Computed values

Calculations on Ag-for-Al substitution at the Σ5 (310)[001] symmetric tilt grain boundary in RhAl of CsCl type (substituting on the most open Al site, one solute atom per 0.84 nm²) with r2SCAN (remark: not checked against measurements) yield a segregation energy relative to a substitutional site in bulk RhAl (negative = favorable segregation) of -0.61 eV.